Calculations on MnCo3Al2 (P-3m1) (+3% uniaxial strain along [0001], other dimensions held) with DFT (PBEsol) yield a N(E) within ~0.4 eV of E<sub>F</sub> of 0.648 states/eV per atom, a spin polarisation of the electronic states near the Fermi level of 50.31 %, a maximum site-projected spin moment of 2.738 μB and an applied uniaxial stress (σ > 0 for tension) of 10.75 GPa. Calculations on Ir<sub>4</sub>Fe<sub>11</sub>Mn (Pm-3m) (under biaxial strain of +0.8% in the (001) plane) with r2SCAN meta-GGA yield a N(E) within ~0.4 eV of E<sub>F</sub> of 0.573 states/eV per atom, a spin polarisation of the electronic states near the Fermi level of -38.69 %, a maximum site-projected spin moment of 3.559 μB, an E<sub>strained</sub> − E<sub>unstrained</sub> of 1.284 meV per atom and a mean biaxial stress (tension positive) of 1.950 GPa. With DFT (PBEsol), we obtain for ordered Sn<sub>1.5</sub>Si<sub>2.5</sub>GeC<sub>3</sub> (P3m1) (under biaxial strain of +0.8% in the (0001) plane) a N(E) within ~0.4 eV of E<sub>F</sub> of 0.135 states/eV per atom. With HSEsol+SOC, we obtain for Ti3TaC3 (Cmcm) (+1.6% biaxial strain in the (010) plane, other dimensions held) a N(E) within ~0.4 eV of E<sub>F</sub> of 0.302 states/eV per atom. With DFT (PBEsol), we obtain for Pt9AuSn2 (P4/mmm) a N(E) within ~0.4 eV of E<sub>F</sub> of 0.785 states/eV per atom. With SCAN, we obtain for ZrTa7C4 (Pm) a N(E) within ~0.4 eV of E<sub>F</sub> of 0.436 states/eV per atom. With DFT (PBEsol), we obtain for indium (R-3m) a N(E) within ~0.4 eV of E<sub>F</sub> of 0.406 states/eV per atom. With optB88-vdW, we obtain for ordered WTiS<sub>2.5</sub>Se<sub>1.5</sub> (P3m1) a N(E) within ~0.4 eV of E<sub>F</sub> of 0.390 states/eV per atom. With r2SCAN meta-GGA, we obtain for HfZr3P4 (P-3m1) a N(E) within ~0.4 eV of E<sub>F</sub> of 0.297 states/eV per atom. With optB88-vdW, we obtain for ordered Sr<sub>2</sub>Ir<sub>2</sub>GaSi<sub>0.5</sub>Ge<sub>0.5</sub> (I4mm) a N(E) within ~0.4 eV of E<sub>F</sub> of 0.475 states/eV per atom. Calculations on YLa<sub>6</sub>Se<sub>8</sub> (Fm-3m) with DFT (PBEsol) yield a N(E) within ~0.4 eV of E<sub>F</sub> of 0.505 states/eV per atom, a Voigt–Reuss–Hill shear modulus of 34.66 GPa, an E<sub>VRH</sub> of 88.47 GPa, an elastic stiffness c11 of 163.1 GPa, an elastic stiffness c12 of 17.35 GPa and an elastic stiffness c44 of 19.99 GPa. Calculations on VZnO<sub>3</sub> (C2/c) (spin-paired calculation) with SOGGA yield a N(E) within ~0.4 eV of E<sub>F</sub> of 0.660 states/eV per atom. Calculations on Ni3In (Pm-3m) (spins alternating (111) planes) with r2SCAN meta-GGA (remark: doubtful: the run may have ended in a false, metastable or unconverged electronic or spin state) yield a N(E) within ~0.4 eV of E<sub>F</sub> of 1.056 states/eV per atom and an energy with respect to the ferromagnetically initialized state of 22.74 meV per Ni atom. With AM05, we obtain for barium chromate(V) (R-3m) (under biaxial strain of +2.25% in the (10-10) plane) a N(E) within ~0.4 eV of E<sub>F</sub> of 0.406 states/eV per atom, a spin polarisation of the electronic states near the Fermi level of 95.22 % and a maximum site-projected spin moment of 0.860 μB. Calculations on zirconium dodecaboride (Fm-3m) (under biaxial strain of +2% in the (001) plane) with HSE06 hybrid DFT yield a N(E) within ~0.4 eV of E<sub>F</sub> of 0.088 states/eV per atom, an E<sub>strained</sub> − E<sub>unstrained</sub> of 10.39 meV per atom and a mean biaxial stress (tension positive) of 10.52 GPa. With r2SCAN meta-GGA, we obtain for TaNbAl6 (Cmmm) a N(E) within ~0.4 eV of E<sub>F</sub> of 0.150 states/eV per atom. With r2SCAN meta-GGA, we obtain for Ti15Cd6Bi2As (Fmmm) a N(E) within ~0.4 eV of E<sub>F</sub> of 0.925 states/eV per atom. Calculations on ordered Sc<sub>3</sub>As<sub>2</sub>Te<sub>0.5</sub>S<sub>0.5</sub> (C2/m) ([001] axis strained uniaxially by +2%) with HSEsol yield a N(E) within ~0.4 eV of E<sub>F</sub> of 0.287 states/eV per atom. With rVV10, we obtain for W<sub>3</sub>NbSe<sub>5</sub>Te<sub>3</sub> (P3m1) (+3% axial strain along [0001] at fixed cross-section) a N(E) within ~0.4 eV of E<sub>F</sub> of 0.295 states/eV per atom, an E<sub>strained</sub> − E<sub>unstrained</sub> of 3.116 meV per atom and an applied uniaxial stress (σ > 0 for tension) of 1.269 GPa. With HSE12s, we obtain for Ta2WSi3C6 (P3m1) a N(E) within ~0.4 eV of E<sub>F</sub> of 0.189 states/eV per atom. With MS0, we obtain for Nb5Al3C (P63/mcm) a N(E) within ~0.4 eV of E<sub>F</sub> of 0.484 states/eV per atom. Calculations on TaV3Ir2Co4 (Pmc21) with r2SCAN meta-GGA yield a N(E) within ~0.4 eV of E<sub>F</sub> of 0.874 states/eV per atom. Calculations on In5GaAs2Sb4 (Pm) with OFR2 (remark: doubtful) yield a N(E) within ~0.4 eV of E<sub>F</sub> of 0.482 states/eV per atom. Calculations on C<sub>20</sub>H<sub>16</sub>Br<sub>4</sub>FeS<sub>8</sub>Se<sub>8</sub> (P-1) ([010] axis strained uniaxially by +1%) with r2SCAN+D3(BJ) yield a N(E) within ~0.4 eV of E<sub>F</sub> of 0.112 states/eV per atom, a spin polarisation of the electronic states near the Fermi level of -38.33 %, a maximum site-projected spin moment of 3.807 μB, an E<sub>strained</sub> − E<sub>unstrained</sub> of 0.063 meV per atom and an applied uniaxial stress (σ > 0 for tension) of 0.105 GPa.